{"formula": "Bi2Te3O10", "sg": "C2/c, #15", "case": "-2.25% (001) biaxial strain", "xc": "DFT-LDA", "theoretical lowest direct bandgap [eV]": 2.628}